Calculated properties

| formula | space group | system | theory | total spin magnetic moment of the cell [Bohr magnetons] | largest local spin magnetic moment μ_spin [Bohr magnetons] |
|---|---|---|---|---|---|
| monoclinic CsO3Cl | P2_1/m | Se replacing Cl, 12.5% Se doping | r2SCAN | 1 | 0.212 |
| Li4SrSe2I2 | P4/mmm | neutral I vacancy (8-fold site), 36-atom cell | r2SCAN | 1 | 0.009 |